First-principles data

## Sr2NiIrGa4 (space group Amm2)
r²SCAN results
remark: metallic, and in good metals electrons carry most of the heat
Pugh ratio (K/G): 1.94
P-wave velocity V_P: 3.97 km/s
S-wave velocity V_S: 2.19 km/s
average acoustic velocity: 2.44 km/s
Debye temperature: 265 K
theoretical minimum κ_L: 0.62 W/m-K

## titanium tantalum niobium carbide Ti2TaNbC4 (space group P2/m)
r²SCAN results
d_NN(Ti–C): 2.18 Å
d_NN(Ta–C): 2.21 Å
d_NN(Nb–C): 2.22 Å

## Ag2ZrAl intermetallic (space group P4mm)
r²SCAN results
remark: metallic, and in good metals electrons carry most of the heat
Pugh ratio (K/G): 3.22
P-wave velocity V_P: 4.46 km/s
S-wave velocity V_S: 2.09 km/s
average acoustic velocity: 2.35 km/s
Debye temperature: 267 K
theoretical minimum κ_L: 0.70 W/m-K

## CsRbCa2P2 (space group P4mm)
r2SCAN+rVV10 results
ΔH_f: -0.99 eV/atom

## cerium magnesium palladium phosphide CeMgPd5P2 (space group P4/mmm)
r²SCAN results
total magnetic moment per atom: 0.11 Bohr magnetons per atom

## scandium palladium gallium silicide Sc3PdGa3Si2 (space group P-62m)
r²SCAN results
computed energy band gap: 0.00 eV

## PSZr2 (space group R3m)
r²SCAN results
real part of the dielectric constant at a wavelength of 633 nm: -6.7
imaginary part of the dielectric constant at a wavelength of 633 nm: 20

## F4H8N2OV (space group Pna21)
r2SCAN+U+rVV10 results
per-atom electron population of the occupied O(2p) states: 4.7
barycentre of the filled part of the O 2p band referenced to the valence band edge E_v: -3.25 eV
per-atom electron population of the occupied F(2p) states: 5.7
barycentre of the filled part of the F 2p band referenced to the valence band edge E_v: -4.27 eV

## La6RuAu5 intermetallic (space group Immm), 99Ru Mössbauer parameters
r²SCAN results
isomer shift (IS) at the Ru site relative to Ru metal: 0.14 mm/s
signed quadrupole coupling constant (QCC) of Ru: 0.03 mm/s

## barium manganese oxide Ba3Mn2O6 (space group I4/mmm)
r2SCAN+U results
stiffness coefficient c11: 157 GPa
stiffness coefficient c12: 91.7 GPa
stiffness coefficient c13: 68.2 GPa
stiffness coefficient c33: 167 GPa
stiffness coefficient c44: 48.3 GPa
stiffness coefficient c66: 92.1 GPa

## Y3Co6Sn5 intermetallic (space group Immm)
r²SCAN results
computed energy band gap: 0.00 eV

## LaAu2Sn2 intermetallic (space group P21/m)
r²SCAN results
average interband ε₂ between 800 and 2500 nm: 36

## B2 NaCl (space group Pm-3m)
r²SCAN results
E_hull: 160 meV atom⁻¹
atomisation energy per atom: 3.13 eV/atom
crystal density: 2.34 g/cm^3
lab value: NaCl (Fm-3m): cohesive energy 153 kcal/mol (six-coordinate structure), density 2.16 g/cm³ (300 K)

## chromium silicide CrSi2 (space group Fddd)
r²SCAN results
VB1–VB2 splitting: 1.95 eV

## Sr3Mg4Sn4 intermetallic (space group Immm)
r²SCAN results
CIELAB lightness: 81
CIELAB a*: -3
b* value: -4
C* value in CIELAB color space: 5

## calcium lanthanum tantalum oxide Ca2LaTaO6 (space group Pc)
r²SCAN results
per-atom electron population of the occupied La(5d) states: 1.2
barycentre of the filled part of the La 5d band referenced to the valence band edge E_v: -2.23 eV
per-atom electron population of the occupied La(4f) states: 0.2
barycentre of the filled part of the La 4f band referenced to the valence band edge E_v: -1.28 eV
per-atom electron population of the occupied Ta(5d) states: 2.3
barycentre of the filled part of the Ta 5d band referenced to the valence band edge E_v: -3.15 eV